First-principles data

Q: What does r2SCAN+U give for Lu2Mn7O10 in #36?
A: The ΔHf is -2.45 eV per atom.

Q: What does r2SCAN+D4 give for BiIrOS2 in C2/m?
A: The ΔHf is -0.71 eV per atom.

Task: estimate the r2SCAN+U result for MnFeAsO6 in #102.
Answer: ΔHf -1.62 eV per atom

Q: What does r²SCAN give for NbTcB in #189?
A: The ΔHf is -0.64 eV per atom.